gaseous Ru(allyl)Cl(CO)⁺, doublet, cation of: (allyl)(carbonyl)chlororuthenium / ωB97X-D3(BJ) / shortest Ru–C bond length (central atom to ligand): 1.850 angstrom / longest center-to-ligand Ru–C distance: 2.225 angstrom / Ru–Cl distance: 2.191 angstrom / C-Ru-Cl bond angle: 92 ° / C-Ru-allyl angle: 98 degrees / Cl-Ru-allyl angle: 153 degrees
gaseous RuCpEt(CO)2 / PBE0-D3(BJ) / shortest center-to-ligand Ru-C distance: 1.850 angstrom / longest center-to-ligand Ru-C distance: 2.274 angstrom / IAO charge on the central Ru: 0.64 e / Bader charge of the central Ru atom: 0.78 e
gaseous Ru(allyl)⁺, triplet, cation of: (allyl)ruthenium / ωB97X-D3(BJ) / shortest Ru–C bond length (central atom to ligand): 2.097 angstrom / longest center-to-ligand Ru–C distance: 2.124 angstrom
gaseous Ru(chd)⁺, doublet, cation of: (1,3-cyclohexadiene)ruthenium / ωB97X-D3(BJ) / shortest Ru–C bond length (central atom to ligand): 2.090 angstrom / longest center-to-ligand Ru–C distance: 2.096 angstrom
gaseous RuCpCl(CO)2, name: dicarbonylchloro(cyclopentadienyl)ruthenium / ωB97X-D3(BJ) / shortest Ru–C bond length (central atom to ligand): 1.888 angstrom / longest center-to-ligand Ru–C distance: 2.247 angstrom / Ru–Cl distance: 2.368 angstrom / angle C-Ru-C: 92 ° / C-Ru-Cl bond angle: 89 ° / C–Ru–Cp(centroid) angle: 127 °
gaseous Ru(CO)4(NCMe), NCMe: acetonitrile / PBE0-D3(BJ) / shortest center-to-ligand Ru-C distance: 1.874 angstrom / longest center-to-ligand Ru-C distance: 1.940 angstrom / Ru-N internuclear separation (center-ligand): 2.074 angstrom / IAO charge on the central Ru: 0.54 e / Bader charge of the central Ru atom: 0.78 e
gaseous Ru(allyl)Cl(CO)2, name: (allyl)dicarbonylchlororuthenium / ωB97X-D3(BJ) / shortest Ru–C bond length (central atom to ligand): 1.867 angstrom / longest center-to-ligand Ru–C distance: 2.345 angstrom / Ru–Cl distance: 2.330 angstrom / angle C-Ru-C: 92 ° / minimum C-Ru-Cl angle: 90 ° / largest C–Ru–Cl bond angle: 164 °
gaseous Ru(allyl)Br(CO)2⁻, doublet, anion of: (allyl)bromodicarbonylruthenium / ωB97X-D3(BJ) / shortest Ru–C bond length (central atom to ligand): 1.847 angstrom / longest center-to-ligand Ru–C distance: 2.260 angstrom / Ru–Br distance: 2.600 angstrom / minimum Br-Ru-C angle: 91 ° / largest Br–Ru–C bond angle: 152 ° / Br-Ru-allyl angle: 97 degrees
gaseous RuEt⁺, triplet, rearranged, cation of: ethylruthenium / ωB97X-D3(BJ) / closest Ru-C distance: 2.002 angstrom
gaseous Ru(C4H6)(CO)2⁺, doublet, cation of: (butadiene)dicarbonylruthenium / ωB97X-D3(BJ) / shortest Ru–C bond length (central atom to ligand): 1.939 angstrom / longest center-to-ligand Ru–C distance: 2.370 angstrom / angle C-Ru-C: 91 ° / C-Ru-C4H6 angle: 135 degrees
gaseous RuCpMe(CO)2⁺, doublet, cation of: dicarbonyl(cyclopentadienyl)(methyl)ruthenium / ωB97X-D3(BJ) / shortest Ru–C bond length (central atom to ligand): 1.954 angstrom / longest center-to-ligand Ru–C distance: 2.252 angstrom / minimum bond angle θ(C–Ru–C): 82 ° / max. bond angle C-Ru-C: 100 ° / minimum C–Ru–Cp angle: 110 ° / largest C–Ru–cyclopentadienyl angle: 130 °
gaseous RuCp⁻, quintet, anion of: (cyclopentadienyl)ruthenium / ωB97X-D3(BJ) (remark: a ground state's spin is unsure) / shortest Ru–C bond length (central atom to ligand): 2.331 angstrom / longest center-to-ligand Ru–C distance: 2.487 angstrom